Simulation summary

When Al4 cluster on Al(111) (most stable horizontal arrangement) is calculated with r²SCAN+rVV10, the r_min(Al-Al) within the cluster is 2.68 Å, the nearest-neighbor distance to a surface Al atom is 2.67 Å, the cluster net spin magnetic moment from Hirshfeld analysis is 0.0 Bohr magnetons and the metal–support adhesion energy of the whole cluster, with the free cluster held in its adsorbed shape (positive if bound) is 6.79 eV.
When the reaction [C4H9S]* + MoO2Cl2 → Cl* + [C4H9S]MoO2Cl at a full inhibitor layer of butanethiol (bound by BuSH + OH* → C4H9S* + H2O; 3.1 per nm²) on amorphous Ta2O5 with 4.7 OH per nm² (1.27 nm² cell) is calculated with ωB97M-V//r²SCAN+rVV10 (remark: not checked against measurements; an unconfirmed saddle; one patch of a glass that a learned potential made; the slab has a lower form), the apparent activation energy relative to the separated reactants is -0.44 eV and the activation energy from the adsorbed state is 0.58 eV.
When gaseous Hf(NCO)2 (name: bis(isocyanato)hafnium) is calculated with binary-encounter-Bethe (BEB) theory on Hartree-Fock orbitals with an ωB97M-V threshold (remark: not checked against measurements; Hartree-Fock's electronic state may differ from DFT's), the electron-impact TICS at 50 eV is 11.4 Å², the electron-impact TICS at 70 eV is 12.4 Å², the electron-impact TICS at 100 eV is 12.4 Å², the electron-impact TICS at 200 eV is 10.2 Å², the electron-impact TICS at 500 eV is 6.26 Å² and the electron-impact TICS at 1000 eV is 3.87 Å².
When a C atom (in C6H10; bonded to 2 C, and to C of the surface) of reacted 3-hexyne (turned into C7H13 (with CH3 from the slab, on Si)) on α-cristobalite SiO2(101) with 2.4 OSiMe3 and 2.4 OH per nm² (coverage 0.61 per nm²) is calculated with r²SCAN+rVV10 (remark: one of several forms of this termination; other products may be lower), the shortest C-C bond distance is 1.35 Å, the d_max(C–C) is 1.51 Å, the carbon–carbon bond length to the surface is 1.50 Å and the height along the surface normal, measured from the adsorbate-free slab's topmost heavy atom is 0.4 Å.